Simulation summary

Task: estimate the r2SCAN meta-GGA result for a vacant O site with NH introduced, near the interface of amorphous HfO2 on amorphous SiO2 (at a depth of 0.3 Å in amorphous HfO2 from interface 1) (remark: one site in one model; the glass itself may hold the carrier; includes a wider rearrangement of the stack; the same calculation in HSE06 missed its lab check).
Answer: trap energy E_T − E_V for the 0/-2 transition, with respect to the a-HfO2 valence band 3.82 eV